Simulation summary

PBEsol predicts that Cd2SeTe (I-42d) has an isotropic shear modulus μ (Hill approximation) of 14.67 GPa, a Hill Young's modulus EH of 39.82 GPa, an elastic constant C11 of 58.05 GPa, an elastic constant C12 of 40.70 GPa and an elastic constant C13 of 40.89 GPa.
PET-OMAD-S (machine-learned potential) gives CuAl2AsS2 (#119) an isotropic shear modulus μ (Hill approximation) of 32.54 GPa, a Hill Young's modulus EH of 86.08 GPa, an elastic constant C11 of 139.3 GPa, an elastic constant C12 of 42.67 GPa, an elastic constant C13 of 65.89 GPa and an elastic constant C33 of 101.5 GPa.